First-principles data

| Compound | Space group | Case | Method | Remark | Result |
|---|---|---|---|---|---|
| hexagonal GaHf<sub>3</sub>C<sub>2</sub> | P6<sub>3</sub>/mmc | - | TPSS | - | DOS near E<sub>F</sub> (about ±0.4 eV) 0.241 states/eV per atom |
| tetragonal SnPt<sub>2</sub>Ca<sub>5</sub> | I4/mcm | - | r2SCAN | - | DOS near E<sub>F</sub> (about ±0.4 eV) 0.492 states/eV per atom; G<sub>Hill</sub> 20.78 GPa; polycrystalline Young's modulus (Hill) 53.72 GPa; C<sub>11</sub> 68.69 GPa; C<sub>12</sub> 39.08 GPa; C<sub>13</sub> 30.43 GPa |
| rhombohedral Ta<sub>4</sub>Zr<sub>3</sub>C<sub>7</sub> | R3m | -4.5% biaxial strain parallel to (0001), zero out-of-plane strain | r2SCAN | - | DOS near E<sub>F</sub> (about ±0.4 eV) 0.240 states/eV per atom; energy difference ΔE with respect to the unstrained lattice 117.3 meV/atom; half-trace of the in-plane stress tensor (compression negative) -38.56 GPa |
| ZrVN2 | P3m1 | +1% biaxial strain in the (0001) plane | LDA | - | DOS near E<sub>F</sub> (about ±0.4 eV) 0.622 states/eV per atom |
| tetragonal AgNiPt<sub>4</sub> | P4/mmm | collinear AFM, moments changing sign from one (100) plane to the next | PBEsol | - | DOS near E<sub>F</sub> (about ±0.4 eV) 1.250 states/eV per atom; max. atomic spin moment m<sub>s</sub> 0.272 μ_B; energy with respect to the ferromagnetically initialized state 19.56 meV per Ni atom |
| ZrNbMn2 | I41/amd | spins alternating (110) planes | BEEF-vdW | - | DOS near E<sub>F</sub> (about ±0.4 eV) 0.886 states/eV per atom; max. atomic spin moment m<sub>s</sub> 0.000 μ_B |
| Cr2B | Fddd | - | HSE06 | - | DOS near E<sub>F</sub> (about ±0.4 eV) 0.469 states/eV per atom |
| orthorhombic Ag<sub>3</sub>Ni<sub>3</sub>Sc<sub>5</sub>Mg | Imm2 | - | PBEsol | - | DOS near E<sub>F</sub> (about ±0.4 eV) 0.685 states/eV per atom |
| trigonal NpH<sub>3</sub> | P-3m1 | biaxial ε<sub>∥</sub> = +2.4%, (0001) plane | GAM | doubtful: the average over energy may be far from the value at the Fermi level itself, and can even change the other way | DOS near E<sub>F</sub> (about ±0.4 eV) 0.980 states/eV per atom |
| rhombohedral Zr<sub>3</sub>PO | R3 | ordered, space group R3, 62% unlike pairs | optPBE-vdW | - | DOS near E<sub>F</sub> (about ±0.4 eV) 0.535 states/eV per atom |
| monoclinic WNbS<sub>2</sub>Se<sub>2</sub> | Pm | +1.6% biaxial strain parallel to (001), zero out-of-plane strain | v2-sregTM | - | DOS near E<sub>F</sub> (about ±0.4 eV) 0.364 states/eV per atom |
| orthorhombic Ni<sub>3</sub>CoHf<sub>4</sub>Si<sub>4</sub> | Pmm2 | - | HSE06 | - | DOS near E<sub>F</sub> (about ±0.4 eV) 0.250 states/eV per atom |
| monoclinic Zr<sub>3</sub>HfSi<sub>8</sub> | Cm | chemically ordered, Cm | r2SCAN | - | DOS near E<sub>F</sub> (about ±0.4 eV) 0.252 states/eV per atom |
| cubic Ga<sub>4</sub>FeMn<sub>3</sub>Co<sub>8</sub> | Pm-3m | - | WC | - | DOS near E<sub>F</sub> (about ±0.4 eV) 0.595 states/eV per atom; spin polarization ratio near the Fermi energy 51.85 %; max. atomic spin moment m<sub>s</sub> 2.659 μ_B |
| Sr3Cr2N8 | R-3m | - | r2SCAN | doubtful: the average over energy may be far from the value at the Fermi level itself, and can even change the other way | DOS near E<sub>F</sub> (about ±0.4 eV) 0.160 states/eV per atom |
| orthorhombic GaAl<sub>3</sub>Au<sub>2</sub>Rh<sub>4</sub>Mn<sub>2</sub>Ti<sub>4</sub> | Fmm2 | - | PBEsol | - | DOS near E<sub>F</sub> (about ±0.4 eV) 0.456 states/eV per atom |
| trigonal HfTa<sub>2</sub>Ge<sub>3</sub>C<sub>6</sub> | P3m1 | - | r2SCAN | - | DOS near E<sub>F</sub> (about ±0.4 eV) 0.282 states/eV per atom; G<sub>Hill</sub> 79.32 GPa; polycrystalline Young's modulus (Hill) 207.5 GPa; C<sub>11</sub> 328.7 GPa; C<sub>12</sub> 102.1 GPa; C<sub>13</sub> 103.2 GPa |
| monoclinic Si<sub>5</sub>Ge<sub>6</sub>C | Pm | at 1.5 GPa | LDA | - | DOS near E<sub>F</sub> (about ±0.4 eV) 0.070 states/eV per atom |
| monoclinic Ga<sub>3</sub>PAs<sub>2</sub> | C2/m | ordered, space group C2/m, 50% unlike pairs | optB88-vdW | - | DOS near E<sub>F</sub> (about ±0.4 eV) 0.461 states/eV per atom |
| Ba4Cu2Au | P-1 | C2/m order | BEEF-vdW | - | DOS near E<sub>F</sub> (about ±0.4 eV) 0.820 states/eV per atom |
| tetragonal Ni<sub>7</sub>Fe<sub>6</sub>Pt | P4/mmm | at 6 GPa | BEEF-vdW | doubtful: the average over energy may be far from the value at the Fermi level itself, and can even change the other way | DOS near E<sub>F</sub> (about ±0.4 eV) 0.852 states/eV per atom |
| trigonal Cu<sub>7</sub>CdO<sub>8</sub> | P3m1 | -1.5% biaxial strain parallel to (0001), zero out-of-plane strain | r2SCAN | - | DOS near E<sub>F</sub> (about ±0.4 eV) 0.990 states/eV per atom; energy difference ΔE with respect to the unstrained lattice 5.096 meV/atom; half-trace of the in-plane stress tensor (compression negative) -4.420 GPa |
| orthorhombic CuInTlCl<sub>2</sub>Br<sub>2</sub> | Cmmm | - | PBEsol | doubtful: the average over energy may be far from the value at the Fermi level itself, and can even change the other way | DOS near E<sub>F</sub> (about ±0.4 eV) 0.447 states/eV per atom |
| Ti4MoGeSi2 | Imm2 | - | HSE06 | - | DOS near E<sub>F</sub> (about ±0.4 eV) 0.452 states/eV per atom |